Computed values

formula	functional	Bader net charge Q<sub>ads</sub> [e]	adsorbate-induced work function change, one adsorbate per 1.36 nm² [eV]	highest harmonic wavenumber of the adsorbate [cm-1]
CH<sub>3</sub>CHC on the silicon-terminated (021) surface of C49-phase TiSi<sub>2</sub> (lattice parameters a < c < b)	rev-vdW-DF2	-2.10	-0.26	3005